| crystal | symmetry | case | functional | mean nearest-neighbour distance [Å] | average nearest-neighbor distance at the 3-coordinate Ta site [Å] |
|---|---|---|---|---|---|
| InTa4GeN2 | P-6m2 | on the lattice of V4InGeN2 | r²SCAN | 2.223 | 2.083 |